Simulation summary

| crystal | system | theory | remark | activation energy of the defect's diffusivity (charge +1, 100 to 400 °C) [eV] | log10 of the diffusivity's Arrhenius prefactor in cm²/s (charge +1, 100 to 400 °C) |
|---|---|---|---|---|---|
| interstitial H in amorphous In-W-Zn-O with an In:W:Zn atomic ratio of 3:1:2 | independent structural model 1 with 155 atoms | HSE06 + transition-state theory with r²SCAN prefactors | a learned potential made the glass; the activation energy is too high, to judge by measurements on In-Ga-Zn oxides | 1.00 | -2.0 |